Simulation summary

formula	system	theory	remark	energy of the heaped or upright form less the flat-lying form [eV]
a 3-atom Ru cluster on bare wurtzite ZnO(10-10)	unreacted with the surface	r²SCAN+rVV10	this method missed its lab check; the flat form isn't level	0.79
Rh ad-cluster of 6 atoms on Cu(100)	unreacted with the surface	GGA-PBEsol	the same calculation in r2SCAN+rVV10 missed its lab check	1.34
a 3-atom Mo cluster on bare monoclinic HfO2(-111)	unreacted with the surface	r²SCAN+rVV10	this method missed its lab check; a much lower form may have been missed; the flat form isn't level	1.45
6-atom Cu cluster on TiN(111), with a full layer of O in the places of the next N, and H on one O in three	unreacted with the surface	r²SCAN+rVV10	this method missed its lab check; rests on an intact structure that is metastable against reacting with the surface; an idealized termination; the flat form isn't level	-0.50
Cu4 cluster adsorbed on Si(111) with 1 ML H (H to top Si atom ratio of 1:1)	unreacted with the surface	GGA-PBEsol	the same calculation in r2SCAN+rVV10 missed its lab check; rests on an intact structure that is metastable against reacting with the surface	0.31
a 4-atom Cu cluster on bare bixbyite In2O3(111)	unreacted with the surface	HSE06+D3(BJ)//r²SCAN+rVV10	the same calculation in r2SCAN+rVV10 missed its lab check	-0.35
Sb_6 cluster on 1L-MoS2	unreacted with the surface	rev-vdW-DF2	the same calculation in r2SCAN+rVV10 missed its lab check; the flat form isn't level	-1.61
Pt_2 on clean α-Al2O3(0001)	unreacted with the surface	HSE06+D3(BJ)//r²SCAN+rVV10	the same calculation in r2SCAN+rVV10 missed its lab check; the flat form isn't level	0.70